Simulation summary

Compound, Symmetry, Theory, ΔEf [eV/atom]
PbSiAs2, R3m, r²SCAN+D3(BJ), 0.05